Simulation summary

According to DFT-HSE06, an In atom (bonded to 5 O at 2.01 to 2.33 Å; 4.0 Å from the defect's centre; 0.7 Å into the amorphous SiO2 from the interface) at an O vacancy with added N (charge +5; 2.1 Å into the amorphous InGaZnO4 from the interface) in a stack of amorphous InGaZnO4 with an amorphous SiO2 overlayer (remark: one small model of the interface; includes a wider rearrangement of the stack; an unsure alignment; atoms move off their sites; the passivant doesn't stay bonded at the defect) has a ground-state intrinsic atomic orbital (IAO) charge on the indium atom of 1.33 e.